Simulation summary

formula; case; theory; remark; C_Q (e²qQ/h) of ⁶⁷Zn [MHz]; quadrupolar asymmetry
amorphous InGaZnO4; "Zn atom (bonded to 4 O; 2.27 Å from the defect) at an O vacancy (charge +2; the missing O was bonded to 1 In, 1 Ga and 1 Zn; nearest metals Zn at 2.3 Å, In at 2.6 Å, Ga at 2.7 Å, Zn at 3.2 Å and In at 3.4 Å)"; DFT (r2SCAN); "such values missed their lab check; a learned potential made the glass"; 32.7; 0.21